LiNpTi2O8 in C2/m; r²SCAN; Np 6d electron count per atom (filled states): 1.7; occupied Np 6d band centre relative to the VBM: -3.93 eV; Np 5f electron count per atom (filled states): 3.5; occupied Np 5f band centre relative to the VBM: -2.50 eV; Ti 3d electron count per atom (filled states): 1.9; occupied Ti 3d band centre relative to the VBM: -2.99 eV
Ba<sub>3</sub>Y<sub>2</sub>F<sub>12</sub> in P4/mbm, No. 127; r²SCAN; Ba 5p electron count per atom (filled states): 5.9; occupied Ba 5p band centre relative to the VBM: -8.47 eV; Y 4d electron count per atom (filled states): 1.0; occupied Y 4d band centre relative to the VBM: -2.06 eV; F 2p electron count per atom (filled states): 5.7; occupied F 2p band centre relative to the VBM: -1.26 eV
Y2BiIrO8 in Cmmm; r²SCAN; Y 4d electron count per atom (filled states): 1.1; occupied Y 4d band centre relative to the VBM: -3.23 eV; Bi 6s electron count per atom (filled states): 1.2; occupied Bi 6s band centre relative to the VBM: -9.35 eV; Bi 6p electron count per atom (filled states): 1.1; occupied Bi 6p band centre relative to the VBM: -4.57 eV
brookite titania in Pbca, No. 61; r²SCAN; Ti 3d electron count per atom (filled states): 1.9; occupied Ti 3d band centre relative to the VBM: -3.33 eV; O 2p electron count per atom (filled states): 4.9; occupied O 2p band centre relative to the VBM: -2.46 eV
AuHg<sub>3</sub>Br in R-3m, No. 166; r2SCAN+rVV10; Au 5d electron count per atom (filled states): 9.7; mean energy of the filled gold 5d states measured from the Fermi level: -4.52 eV; Hg 5d electron count per atom (filled states): 10; mean energy of the filled mercury 5d states measured from the Fermi level: -6.74 eV; Br 4p electron count per atom (filled states): 5.7; mean energy of the filled bromine 4p states measured from the Fermi level: -2.40 eV
Hf<sub>3</sub>CuAl<sub>3</sub>Ge<sub>2</sub> in P-62m, No. 189; r²SCAN; Hf 5d electron count per atom (filled states): 3.3; mean energy of the filled hafnium 5d states measured from the Fermi level: -2.85 eV; Cu 3d electron count per atom (filled states): 9.6; mean energy of the filled copper 3d states measured from the Fermi level: -4.67 eV; Al 3p electron count per atom (filled states): 2.3; mean energy of the filled aluminum 3p states measured from the Fermi level: -4.43 eV
Sc<sub>3</sub>Zn<sub>4</sub>Sn<sub>2</sub> in C2/m, No. 12; r²SCAN; Sc 3d electron count per atom (filled states): 2.1; mean energy of the filled scandium 3d states measured from the Fermi level: -1.70 eV; Zn 3d electron count per atom (filled states): 9.9; mean energy of the filled zinc 3d states measured from the Fermi level: -7.62 eV; Sn 5s electron count per atom (filled states): 1.5; mean energy of the filled tin 5s states measured from the Fermi level: -8.08 eV
La3Pt8Al in R3m; r²SCAN; Al 3p electron count per atom (filled states): 1.8; mean energy of the filled aluminum 3p states measured from the Fermi level: -3.51 eV
Na<sub>4</sub>LaCe<sub>3</sub>S<sub>8</sub> in R-3m, No. 166; r²SCAN; La 5d electron count per atom (filled states): 1.7; La 4f electron count per atom (filled states): 0.2; occupied La 4f band centre relative to the VBM: -2.58 eV; Ce 5d electron count per atom (filled states): 1.7; Ce 4f electron count per atom (filled states): 1.2; occupied Ce 4f band centre relative to the VBM: -0.32 eV
Mg3Te4O11 in P-1; r²SCAN; Te 5s electron count per atom (filled states): 1.3; occupied Te 5s band centre relative to the VBM: -8.08 eV; Te 5p electron count per atom (filled states): 1.9; occupied Te 5p band centre relative to the VBM: -4.23 eV; O 2p electron count per atom (filled states): 5.1; occupied O 2p band centre relative to the VBM: -2.62 eV
MnInAlSe<sub>4</sub> in I-4, No. 82; r2SCAN+rVV10; Se 4p electron count per atom (filled states): 4.7; occupied Se 4p band centre relative to the VBM: -2.26 eV
BaNi<sub>2</sub>Al<sub>5</sub> in Immm, No. 71; r²SCAN; Ba 5p electron count per atom (filled states): 5.9; mean energy of the filled barium 5p states measured from the Fermi level: -13.10 eV; Ni 3d electron count per atom (filled states): 8.9; mean energy of the filled nickel 3d states measured from the Fermi level: -2.27 eV; Al 3p electron count per atom (filled states): 2.3; mean energy of the filled aluminum 3p states measured from the Fermi level: -3.11 eV
Tb<sub>5</sub>Ni<sub>2</sub>In<sub>4</sub> in Pbam, No. 55; r²SCAN; In 5p electron count per atom (filled states): 2.3; mean energy of the filled indium 5p states measured from the Fermi level: -2.15 eV
ScZrTi<sub>2</sub>P<sub>2</sub> in I4mm, No. 107; r²SCAN; Sc 3d electron count per atom (filled states): 2.0; mean energy of the filled scandium 3d states measured from the Fermi level: -1.93 eV; Zr 4d electron count per atom (filled states): 3.3; mean energy of the filled zirconium 4d states measured from the Fermi level: -2.16 eV; Ti 3d electron count per atom (filled states): 3.0; mean energy of the filled titanium 3d states measured from the Fermi level: -1.57 eV
TbFeGe<sub>2</sub> in P2<sub>1</sub>/m, No. 11; r²SCAN; Tb 5d electron count per atom (filled states): 2.2; mean energy of the filled terbium 5d states measured from the Fermi level: -2.68 eV; Fe 3d electron count per atom (filled states): 6.9; mean energy of the filled iron 3d states measured from the Fermi level: -2.13 eV; Ge 4s electron count per atom (filled states): 1.4; mean energy of the filled germanium 4s states measured from the Fermi level: -9.17 eV
NaNp<sub>2</sub>Cl<sub>8</sub> in C2/m, No. 12; r2SCAN+U; Np 6d electron count per atom (filled states): 1.9; Np 5f electron count per atom (filled states): 3.9; occupied Np 5f band centre relative to the VBM: -1.28 eV; Cl 3p electron count per atom (filled states): 5.4; occupied Cl 3p band centre relative to the VBM: -2.86 eV